DFT results

1. TiCoGe₂ [P4/nmm, No. 129], (100) surface, slab thickness = 7.4 Å: hybrid DFT (HSE06) computed E_gap 0.00 eV
2. Ca₄Rh₂Zn₃ [C2/m, No. 12]: PBEsol+DMFT computed E_gap 0.00 eV
3. ZrFe₄Ge₂ [P4₂/mnm, No. 136]: DFT (LDA) computed E_gap 0.00 eV
4. CaCo₂SiP [I4mm, No. 107]: hybrid DFT (HSE06) computed E_gap 0.00 eV
5. WCr [P4/nmm, No. 129], (001) surface, slab thickness = 18.0 Å: DFT (r2SCAN) computed E_gap 0.00 eV
6. Ru2ZnAl3 [P4/mmm], (101) surface, 5.8 Å film: DFT-PBEsol computed E_gap 0.00 eV
7. MgSn₂As₂ [R-3m, No. 166]: hybrid DFT (HSE06) computed E_gap 0.00 eV
8. ordered BeZnTe₁.₅Se₀.₅ [Pm, No. 6]: hybrid DFT (HSE06) computed E_gap 2.38 eV
9. AgInBi [F-43m, No. 216]: r²SCAN+SOC computed E_gap 0.00 eV
10. Pd4Te [P-421c], (001) surface, 5.7 Å film: rVV10 computed E_gap 0.00 eV
11. Li₂CuPS₄ [Aem2, No. 39]: sX-LDA computed E_gap 3.16 eV
12. Rh2NiAl4 [R-3m]: r²SCAN+rVV10 computed E_gap 0.00 eV
13. Cu₂InSn [Pmmn, No. 59], (001) surface, slab thickness = 14.3 Å: HSE12s computed E_gap 0.00 eV
14. KBH₄ [P4₂/nmc, No. 137], (001) surface, slab thickness = 13.0 Å: HISS computed E_gap 7.51 eV
15. ordered Na₀.₅Li₀.₅NbSe₂ [P-3m1, No. 164], (10-10) surface, slab thickness = 6.1 Å: hybrid DFT (HSE06) computed E_gap 0.51 eV
16. VNiGe [P2₁/m, No. 11], (010) surface, slab thickness = 8.1 Å: r²SCAN+rVV10 computed E_gap 0.00 eV